Simulation summary

BaPtZnSn2 (P4/nmm, No. 129) | r2SCAN meta-GGA | Ba 5p electron count per atom (filled states) 6.0 | EF-referenced center of mass of the occupied Ba 5p partial DOS -13.54 eV | Pt 5d electron count per atom (filled states) 9.1 | EF-referenced center of mass of the occupied Pt 5d partial DOS -3.43 eV | Zn 3d electron count per atom (filled states) 10 | EF-referenced center of mass of the occupied Zn 3d partial DOS -7.42 eV
Na2AgPSe4 (I-4, No. 82) | r2SCAN+rVV10 | Ag 4d electron count per atom (filled states) 9.8 | centroid of the occupied Ag 4d PDOS (E_VBM = 0) -3.80 eV | P 3p electron count per atom (filled states) 3.0 | Se 4p electron count per atom (filled states) 4.7 | centroid of the occupied Se 4p PDOS (E_VBM = 0) -2.84 eV
MgAg2ZnGa2 (P21/m, No. 11) | r2SCAN meta-GGA | Ga 4p electron count per atom (filled states) 2.7 | EF-referenced center of mass of the occupied Ga 4p partial DOS -3.63 eV
K3BaCu7S6 (C2/m) | r2SCAN meta-GGA | K 3p electron count per atom (filled states) 6.0 | centroid of the occupied K 3p PDOS (E_VBM = 0) -14.46 eV | Ba 5p electron count per atom (filled states) 6.0 | centroid of the occupied Ba 5p PDOS (E_VBM = 0) -13.19 eV | Cu 3d electron count per atom (filled states) 9.7 | centroid of the occupied Cu 3d PDOS (E_VBM = 0) -2.46 eV